Calculated properties

Within DFT-r2SCAN, Ti$_{5}$TaCo$_{6}$ (space group Immm, No. 71) is found to have a states at the Fermi level of 0.63 per eV per atom.